At the DD-RSH-CAM level, ordered CdS₀.₅Se₀.₅ (Pm, No. 6) shows a calculated maximum gap around the Fermi energy of 2.058 eV and a calculated energy separation between the highest filled and lowest empty states of 2.058 eV.